Simulation summary

RPBE run on B2 NiAl (space group Pm-3m), Rh on Al's site (remark: not checked against measurements) finished: trace of the relaxation volume tensor = 1.6 Å³, slope of the defect formation energy versus biaxial strain in the (001) plane (tensile positive) = -10 meV/%, ∂E_form/∂ε for [100] uniaxial loading with free lateral relaxation, tensile strain positive = -3 meV/%
r2SCAN run on cubic molybdenum (Mo) (space group Im3̄m), boron at a substitutional site (BMo) finished: relaxation volume in a 216-site supercell = -6.6 Å³, d_min(defect–Mo) = 2.46 Å, Δr(B), displacement of the defect atom from the site centre = 0.48 Å, Bader charge on the B point-defect atom = -0.77 e
r2SCAN run on TiSi2 (space group Cmcm), Ti on Si's site, the 4c Si site whose nearest neighbor is Si at 2.38 Å finished: relaxation volume in a 216-site supercell = 6.7 Å³, d_min(defect–Si) = 2.59 Å, Δr(Ti), displacement of the defect atom from the site centre = 0.58 Å, Bader charge on the Ti point-defect atom = 0.95 e
r2SCAN run on cubic osmium monosilicide (OsSi) (space group Pm3̄m), oxygen at an interstitial site (Oᵢ) finished: relaxation volume in a 216-site supercell = 12.1 Å³, d_min(defect–Si) = 1.80 Å, Bader charge on the O point-defect atom = -1.54 e
r2SCAN run on cuprite (dicopper oxide), vacancy-hydrogen pair (V_Cu–Hᵢ), lowest formation energy configuration for each q (remark: not checked against measurements) finished: relaxation volume of the defect with charge 0 = -15.9 Å³, biaxial strain coefficient of the formation energy, (001) plane, tensile strain positive, charge state q = 0 = 32 meV/%, minimum ∂E_form/∂ε over orientations, uniaxial tension along [110] with lateral relaxation, charge state 0 = -2 meV/%, dE_f/dε for uniaxial stress ∥ [110] (ε > 0 in tension, q = 0, max. over orientations) = 15 meV/%
r2SCAN run on CuAu-I ordered In₀.₅Ga₀.₅As, nickel at an interstitial site (Niᵢ), ordered phase of the alloy, lowest-energy point on the hopping path (remark: a rival form or path lies close; not checked against measurements) finished: relaxation volume of the defect with charge 0 = 7.2 Å³
r2SCAN run on monoclinic hafnium dioxide, aluminum-nitrogen pair (AlHf–NO), lowest formation energy configuration for each q (remark: not checked against measurements) finished: relaxation volume (charge state +3, electron reservoir at the VBM) = 0.6 Å³, relaxation volume of the defect with charge +3, electron chemical potential at the CBM = 3.2 Å³
PBEsol run on ruthenium metal (Ru), beryllium at a substitutional site (BeRu) (remark: this method missed its lab check) finished: trace of the relaxation volume tensor = -2.9 Å³, slope of the defect formation energy versus biaxial strain in the (001) plane (tensile positive) = 102 meV/%, ∂E_form/∂ε for [100] uniaxial loading with free lateral relaxation, tensile strain positive = 38 meV/%